First-principles data

DFT (r2SCAN) run on CrNi2Rh5 (I4/mmm) finished: elastic shear modulus = 128 GPa, E-modulus = 324 GPa, Poisson's ratio σ = 0.27, theoretical density = 11 g/cm3, bulk modulus = 232 GPa, A^U = 0.47
DFT (r2SCAN) run on Au3RhLa2Ge4 (#115) finished: La 5d projected DOS at the Fermi level (states/eV per La atom) = 0.72, La 4f projected DOS at the Fermi level (states/eV per La atom) = 0.11, Rh 4d projected DOS at the Fermi level (states/eV per Rh atom) = 1.05, Au 5d projected DOS at the Fermi level (states/eV per Au atom) = 0.13, Ge 4s projected DOS at the Fermi level (states/eV per Ge atom) = 0.065, Ge 4p projected DOS at the Fermi level (states/eV per Ge atom) = 0.40
DFT (r2SCAN) run on Y2RhPd (P4/mmm) finished: magnitude of e²qQ/h at the Pd site = 14.8 MHz, highest ν_NQR(Pd) = 4.43 MHz
DFT (r2SCAN) run on NpLaN3 (#62) finished: me* (DOS) = 1.8 mₑ, Nc at 300 K = 6.1e+19 per cm³, spacing of the two lowest conduction bands in the spin channel of the CBM = 0.00 eV, hole effective mass = 2.1 mₑ, density of states effective mass of holes = 2.7 mₑ, effective density of states for holes at T = 300 K = 1.1e+20 per cm³
r2SCAN shifted to the HSE06 gap run on EuLi2GeSe4 (#121) finished: calculated absorption onset relative to the band gap = 0.09 eV, photon energy hν at the 10 per micron onset of direct absorption = 2.66 eV, optical absorption coefficient for vertical transitions at a wavelength of 589 nm = 5.4 per μm, theoretical maximum power conversion efficiency of a 0.5 μm thick solar cell from direct absorption = 22.6 %
DFT (r2SCAN) run on CsTi3O19P5 (#8) finished: electron band mass = 15.00 mₑ
r2SCAN+rVV10 run on Ag2HgSI2 (Cmc21) finished: elastic shear modulus = 5.5 GPa, E-modulus = 15.6 GPa, Poisson's ratio σ = 0.41, theoretical density = 6.34 g/cm3, bulk modulus = 29.6 GPa, A^U = 1.5; vs measured: Ag2HgSI2 (orthorhombic): density 6.35 g/cm³ (X-ray density)
DFT (r2SCAN) run on Mg5Ag3 (I4/mcm) finished: ρ × λ (worst axis) = 23.9 ×10⁻¹⁶ Ω m²